LDA predicts that the point defect Hg_{Ga} (site 5 of 5) in In2Ga5AlSe8 (P3m1, no. 156) (substituted fraction x = 1/20) (remark: doubtful) has a net spin moment of the cell of 0.000 μB and a largest spin moment on one atom of 0.000 μB.
PBE+D3(BJ) predicts that a two-dimensional (2D) nanosheet of Mo3S4Se2 (Cm, no. 8) (1 layer thick) (remark: doubtful) has an ionization energy of 5.4 eV.
PBEsol gives the GeSiC(010) surface (Imm2, no. 44) (film thickness 3.4 Å) a mean distance to the nearest neighbour of 1.953 Å, a distance between the film's outermost nuclei of 5.664 Å and a shortest distance between two atoms of 1.880 Å.
HSE06@PBE gives the point defect P_{O} (site 1 of 2) in GeSiO4 (C2221, no. 20) (substituted fraction x = 1/16) a computed gap between filled and empty levels of 2.680 eV, a net spin moment of the cell of 1 μB and a largest spin moment on one atom of 0.322 μB.
r2SCAN predicts that Al2S3 (R-3c) has a computed widest gap near the Fermi level of 2.929 eV and a computed gap between filled and empty levels of 2.929 eV. Experiment gives Al2S3 (P61) a band gap of 4.1 eV.
PBEsol gives the TaW2N3(10-10) surface (P-62m, no. 189) (film thickness 17.3 Å) a mean distance to the nearest neighbour of 2.151 Å, a distance between the film's outermost nuclei of 15.62 Å and a shortest distance between two atoms of 2.033 Å.
rSCAN gives ZnIn2Te4 (I-4, no. 82) a volume of 34 Å³ per atom.
LDA predicts that the point defect Mg_{Zn} in InGaZnO4 (R3m, no. 160) (substituted fraction x = 1/7) (remark: doubtful: it includes the strain energy of another functional's geometry) has a substitution energy of -2.4 eV.
PET-OMAD-S (machine-learned potential) gives Si substituting for In in CdIn2O4 (I41/amd) (1 in 8) a substitution energy of -2.3 eV.
r2SCAN gives the neutral point defect Cu_{i} in rock salt TlCl (Fm-3m, no. 225) (32 atoms per supercell) a computed widest gap near the Fermi level of 1.988 eV and a computed gap between filled and empty levels of 0.000 eV. When undoped TlCl (Pm-3m) is measured, the band gap is 3.22 eV (indirect).
PBEsol gives the Li2MnCoAs2(001) surface (P-4m2, no. 115) (film thickness 6.2 Å) (remark: doubtful) a density of states within about 0.2 eV of the Fermi level of 0.555 states/eV per atom, a spin polarisation near the Fermi level of -18.29 % and a largest spin moment on one atom of 2.353 μB.
revPBE predicts that the point defect Hf_{Cu} in Cu (substituted fraction x = 1/27) (remark: doubtful: it includes the strain energy of another functional's geometry) has a substitution energy of 0.3 eV.